Computed values

Task: estimate the BSE on r2SCAN result for tetragonal Al2CS (I-42d, tetragonal).
Answer: X-ray linear dichroism (XLD) at the carbon K edge 0.60 Mb and BSE depth of the lowest-energy C K-edge XAS peak below the CBM -2.3 eV

Task: estimate the BSE on r2SCAN result for monoclinic hexafluoroethane (C2F6) (C2/m, monoclinic).
Answer: X-ray linear dichroism (XLD) at the carbon K edge 25.43 Mb and BSE depth of the lowest-energy C K-edge XAS peak below the CBM 6.9 eV

Q: What does BSE on r2SCAN give for hexagonal lithium borocarbide (LiBC) (P63/mmc, hexagonal)?
A: The X-ray linear dichroism (XLD) at the carbon K edge is 4.20 Mb and the BSE depth of the lowest-energy C K-edge XAS peak below the CBM is -0.2 eV.

Task: estimate the BSE on r2SCAN result for monoclinic Bi2O2(C4O4) (C2/m, monoclinic).
Answer: X-ray linear dichroism (XLD) at the carbon K edge 17.00 Mb and BSE depth of the lowest-energy C K-edge XAS peak below the CBM 3.6 eV

Task: estimate the BSE on r2SCAN result for rhombohedral aluminum carbide (R-3m, rhombohedral).
Answer: X-ray linear dichroism (XLD) at the carbon K edge 0.90 Mb and BSE depth of the lowest-energy C K-edge XAS peak below the CBM -3.5 eV

Q: What does BSE on r2SCAN give for dolomite-type MgCd(CO3)2 (R-3)?
A: The X-ray linear dichroism (XLD) at the carbon K edge is 26.50 Mb and the BSE depth of the lowest-energy C K-edge XAS peak below the CBM is 4.7 eV.

Task: estimate the BSE on r2SCAN result for Ga3SiCN3 (P3m1).
Answer: X-ray linear dichroism (XLD) at the carbon K edge 1.50 Mb and BSE depth of the lowest-energy C K-edge XAS peak below the CBM -2.2 eV

Q: What does BSE on r2SCAN give for trigonal yttrium oxycyanamide (Y2O2(CN2)) (P-3m1, trigonal)?
A: The X-ray linear dichroism (XLD) at the carbon K edge is 21.20 Mb and the BSE depth of the lowest-energy C K-edge XAS peak below the CBM is 3.1 eV.

Task: estimate the BSE on r2SCAN result for AlSiCN (P3m1).
Answer: X-ray linear dichroism (XLD) at the carbon K edge 1.70 Mb and BSE depth of the lowest-energy C K-edge XAS peak below the CBM -2.6 eV

Task: estimate the BSE on r2SCAN result for cubic copper(I) tetracyanoborate (CuBC4N4) (P-43m, cubic).
Answer: X-ray linear dichroism (XLD) at the carbon K edge 0.00 Mb and BSE depth of the lowest-energy C K-edge XAS peak below the CBM 4.4 eV